DFT results

According to r²SCAN, the (10-11) surface of Co2Ni7 (#162) (CoNi2-terminated, with 3 Ni beneath) has a m_loc of the uppermost Ni sites of 0.88 μ_B and a m_loc of the uppermost Co sites of 2.15 μ_B.

At the r2SCAN+rVV10 with HSE06 band edges level, Se vacancy in BiSe2 (C2/m) (site 4i at 0.42 0 0.04, in the growth that favours it most) shows a formation energy (charge 0, Fermi level at VBM) of 0.82 eV.

At the r2SCAN+rVV10 with HSE06 band edges level, S_As in InAsS3 (#36) (in the growth that favours it most) shows a formation energy with the Fermi level at midgap of 0.78 eV.

According to r²SCAN, V_C[0] in Zr4CN3 (#221) (C-rich) has an unrelaxed E_form of 1.73 eV and a variation of the total magnetic moment of 0.0 μ_B.

At the r²SCAN level, the (130) surface of Sc4SiS2 (#63) (ScSi-terminated, with 2 Sc beneath) shows a surface energy of 0.95 J m-2.

At the r²SCAN level, the (111) surface of ScRh2Al (#225) (terminated by half a layer of Sc, with Rh beneath) shows a surface energy of 2.31 J m-2.

At the r²SCAN level, a hole trapped by its own lattice distortion in RbZn(HSeO3)2Cl (#13) shows a stabilisation energy of the self-trapped state of 0.80 eV, a level position above the VBM of 2.42 eV, a lattice distortion energy of 1.62 eV and an activation energy for hopping of 0.35 eV.

According to r²SCAN, V_Mg[0] in CaMg2As2 (#164) (Mg-rich) has a formation enthalpy of 3.35 eV.

According to r2SCAN+rVV10 with HSE06 band edges, H_i in Bi2Se2S (#160) has an E(1+/0) - E_VBM of 1.11 eV and an E_CBM - E(1+/0) of 0.00 eV.

According to r²SCAN, the (0001) surface of NiCuSb2 (#164) (Sb-terminated, with Ni beneath and, on the other side, Cu-terminated, with Sb beneath) has a mean E_surf of 0.89 J m-2 and an isotropic part of the mean tensile surface stress of 1.3 N/m.

At the r2SCAN with HSE06 band edges level, Zr_Y in KLYF (#14) (in the growth that favours it most) shows a formation energy with the Fermi level at midgap of -1.60 eV.

According to HSE06, Si_V in RbCu2VS4 (#40) has an E(0/1-) - E_VBM of 0.52 eV and an E_CBM - E(0/1-) of 1.63 eV.